First-principles data

crystal  space group  observed  functional  result
Ta3Se2  Aem2  -  DFT-PBE  crystallographic density Dx 9.603 g/cm³; average nearest-neighbor distance 2.599 Å; unit cell dimension a 7.608 Å; lattice constant b 22.47 Å; length of lattice vector c 5.671 Å; mean distance between the Se site and its first-shell neighbors 2.627 Å
Ru2TiAl3  Pmmm  -  DFT-PBE  crystallographic density Dx 6.337 g/cm³; average nearest-neighbor distance 2.585 Å; unit cell dimension a 3.119 Å; lattice constant b 4.224 Å; length of lattice vector c 13.17 Å; mean bond length between the Ti site and its 8 nearest neighbours 2.705 Å
fcc elemental tin  -  Sn (white tin, I41/amd): density 7.3 g/cm³ (293 K)  DFT-PBE  crystallographic density Dx 7.006 g/cm³; average nearest-neighbor distance 3.414 Å; unit cell dimension a 4.828 Å; min. NN distance for Sn 3.414 Å
Hf3WO8  Amm2  -  DFT-PBE  crystallographic density Dx 10.71 g/cm³; average nearest-neighbor distance 2.065 Å; unit cell dimension a 3.573 Å; lattice constant b 7.170 Å; length of lattice vector c 10.26 Å; mean bond length between the W site and its 4 nearest neighbours 2.043 Å
Al3GaB2N6  P1  -  DFT-PBEsol  crystallographic density Dx 4.005 g/cm³; average nearest-neighbor distance 1.695 Å; unit cell dimension a 4.693 Å; lattice constant b 5.104 Å; length of lattice vector c 5.118 Å; mean bond length between the Ga site and its 4 nearest neighbours 1.943 Å
WCoSi2  P4/mmm  -  DFT-PBE  crystallographic density Dx 9.836 g/cm³; average nearest-neighbor distance 2.509 Å; unit cell dimension a 2.967 Å; length of lattice vector c 5.734 Å; mean bond length between the W site and its 14 nearest neighbours 2.749 Å
Ta2AuMg  Pmmm  -  DFT-PBE  crystallographic density Dx 13.45 g/cm³; average nearest-neighbor distance 2.810 Å; unit cell dimension a 2.950 Å; lattice constant b 4.329 Å; length of lattice vector c 5.638 Å; mean bond length between the Mg site and its 12 nearest neighbours 2.942 Å
NiCu2  Fm-3m  -  DFT-PBEsol  crystallographic density Dx 7.866 g/cm³; average nearest-neighbor distance 2.335 Å; unit cell dimension a 5.393 Å; mean bond length between the Cu site and its 4 nearest neighbours 2.335 Å
Sn3N2P2  Pm  -  DFT-PBE  crystallographic density Dx 5.088 g/cm³; average nearest-neighbor distance 2.230 Å; unit cell dimension a 7.906 Å; lattice constant b 3.629 Å; length of lattice vector c 10.49 Å; β (conventional cell) 104.8 deg
TiSnS4  Cmmm  -  DFT-PBEsol  crystallographic density Dx 3.888 g/cm³; average nearest-neighbor distance 2.424 Å; unit cell dimension a 8.273 Å; lattice constant b 8.379 Å; length of lattice vector c 3.633 Å; mean bond length between the Ti site and its 6 nearest neighbours 2.409 Å
CoFe  R-3m  CoFe (wairauite, Pm-3m): density 8.23 g/cm³ (calculated from X-ray cell)  DFT-PBEsol  crystallographic density Dx 8.771 g/cm³; average nearest-neighbor distance 2.478 Å; unit cell dimension a 2.495 Å; length of lattice vector c 12.10 Å; min. NN distance for Co 2.478 Å
Sc3GaP4  Cm  -  DFT-PBEsol  crystallographic density Dx 2.836 g/cm³; average nearest-neighbor distance 2.455 Å; unit cell dimension a 13.62 Å; lattice constant b 4.001 Å; length of lattice vector c 7.158 Å; β (conventional cell) 99.51 deg